formula  symmetry  case  theory  remark  result  experiment
rhombohedral Ga<sub>4</sub>PAs<sub>2</sub>Sb  R3m  -  GFN1-xTB (tight binding)  -  lowest optical phonon at the zone centre (negative if imaginary) 27.33 cm⁻¹  -
orthorhombic CsRb<sub>4</sub>I<sub>2</sub>Cl<sub>3</sub>  Immm  -  r2SCAN+D3(BJ)-ATM  -  energy of mixing from CsRb4I5 and CsRb4Cl5 in the Immm structure 30.57 meV/atom  -
monoclinic Pd<sub>3</sub>Pt<sub>3</sub>Ag<sub>2</sub>  P2/m  -  EAM (force field)  -  volume 15.1 Å³/atom  -
tetragonal Y<sub>4</sub>MnFeZn<sub>2</sub>C<sub>2</sub>  I4/mmm  -  LDA  -  theoretical band gap 0.00 eV  -
tetragonal AuAg<sub>3</sub>  I4/mmm  -3% (001) biaxial strain  r2SCAN  -  volume 17.0 Å³/atom  -
rhombohedral Sr<sub>2</sub>AgSb  R-3m  -  PBEsol  -  volume 29.8 Å³/atom  -
rhombohedral BaPbI  R-3m  under uniaxial strain of +3% in the [11-20] direction, other dimensions fixed  MACE-MPA-0+D3(BJ) (machine-learned potential)  -  lowest optical phonon at the zone centre (negative if imaginary) 32.72 cm⁻¹  -
monoclinic Mg<sub>2</sub>CdZnSe<sub>4</sub>  Cm  -  r2SCAN  -  hole mass (harmonic mean over directions) 0.456 m_e  -
tetragonal Ir<sub>3</sub>Co<sub>2</sub>  I4/mmm  -  HSE06  doubtful  volume 13.6 Å³/atom  -
hexagonal FeGa  P6/mmm  -  PBEsol  -  bulk modulus 141 GPa  -
NaHSe  R-3m  -  SCAN  doubtful: it includes the strain energy of another functional's geometry  formation energy -0.69 eV/atom  NaHSe (phase not stated): formation enthalpy -27.8 kcal/mol (298 K)
trigonal LaH<sub>2</sub>I  P-3m1  -  LDA  -  bulk modulus 35 GPa  -